{"compound": "Cs4SnGeICl11", "space_group": "Cm", "method": "LDA", "remark": "doubtful: it includes the strain energy of another functional's geometry", "formation energy referenced to the R-3m phases of Cs4SnGeCl12 and Cs4SnGeI12 [meV per atom]": 9.979}